* Ca$_3$Ga$_4$Si$_2$, (110) slab, approximately 8 Å thick, indexed in the ordered unit cell, with Sr on the outermost Ca sites: HSE06 hybrid DFT (remark: doubtful: this k-mesh is coarse for a metal) E$_{vac}$ − E$_F$ 3.65 eV
* Y$_5$Bi$_4$S (space group I4/m), (110) face, 13.6 Å thick: HSE06 hybrid DFT (remark: doubtful: it includes the strain energy of another functional's geometry) surface energy σ 0.80 J/m²